First-principles data

1. low-density non-crystalline InGaZnO$_4$ (mass density 5.24 g/cm³), O atom (bonded to 1 In, 1 Ga and 1 Zn at 1.84 to 2.09 Å), pristine, quenched model 5: r2SCAN with semicore states (remark: such values missed their lab check; a learned potential made the glass) quadrupole coupling C_Q of ¹⁷O 3.77 MHz
2. amorphous In-Zn oxide (In:Zn = 1:1), In atom (bonded to 5 O; 2.46 Å from the defect) at an O vacancy holding one H (charge -1; as H on metal; the missing O was bonded to 3 In and 1 Zn; nearest metals In at 1.7 Å, In at 2.3 Å, In at 2.5 Å, In at 2.5 Å and Zn at 3.5 Å): LAK on r2SCAN geometries (remark: such values missed their lab check, which had only other elements; a learned potential made the glass; it may ionize in a larger cell; metals trap two of the electrons, and in HSE06 such forms are almost never as stable as charge +1; the sign means little, as η is near 1) quadrupole coupling C_Q of ¹¹⁵In 157 MHz
3. amorphous HfO$_2$ with 6.7×10¹⁴ OH/cm², reaction O-H* + HfI4 → O-HfI3* + HI at a full inhibitor layer of acetylacetone (enol) (bound by Hacac + OH* → C5H7O2* + H2O; 3.3 per nm²), less one molecule per cell,, 1.19 nm² supercell, gas pressure 10 Pa: transition-state theory on rev-vdW-DF2//r2SCAN+rVV10 (remark: not checked against measurements; one patch of a glass that a learned potential made; the separated products may be too high; with estimated vibrations) Arrhenius activation energy of desorption of the gaseous product (250 °C) 0.39 eV, log10 of the rate constant of desorption of the gaseous product in s⁻¹ (250 °C) 11.7
4. monoclinic ZrO2 (space group P21/c), Na on Zr's site, with the pure elements as reservoirs: r2SCAN with HSE06 band edges (remark: an unsure finite-size correction; not checked against measurements) formation energy with Fermi level in mid gap 7.89 eV, most stable charge with Fermi level in mid gap -3 e